First-principles data

CaSrS2 in I4_1/amd
functional: r2SCAN
formation energy per atom: -2.44 eV/atom

InAgGe2As4 in I-4
functional: r2SCAN
formation energy per atom: -0.09 eV/atom

Gd3O4 in P-3m1
functional: r2SCAN
formation energy per atom: -3.51 eV/atom

AlMgLiP2 in F-43m
functional: r²SCANh
formation energy per atom: -0.81 eV/atom

O'3-NiNaO2 in C2/m
functional: r²SCAN+U
formation energy per atom: -1.36 eV/atom

Ga2Fe3Hf3Si in P-62m
functional: r2SCAN
formation energy per atom: -0.46 eV/atom

Ru2ZrO7 in P2_1/c
functional: r²SCAN+rVV10
formation energy per atom: -1.86 eV/atom

ZrPb3O5 in Pca2_1
functional: r²SCAN+rVV10
formation energy per atom: -2.07 eV/atom

VMg2Se4F in P-1
functional: r²SCAN+rVV10
formation energy per atom: -1.43 eV/atom

TiPt3Sb5 in P21
functional: r²SCAN+rVV10
formation energy per atom: -0.52 eV/atom

TiMnNi2O6 in R3
functional: r²SCAN+U
formation energy per atom: -2.02 eV/atom

GaAl3O6 in Cm
functional: r2SCAN
formation energy per atom: -2.99 eV/atom

TeSO6 in P-1
functional: r²SCAN+U+rVV10
formation energy per atom: -1.09 eV/atom

SrCuAsF7 in Pc
functional: r2SCAN
formation energy per atom: -2.72 eV/atom

ScCuSrF6 in P-1
functional: r2SCAN
formation energy per atom: -3.54 eV/atom

AlAg2BO4 in P2_1/c
functional: r2SCAN
formation energy per atom: -1.90 eV/atom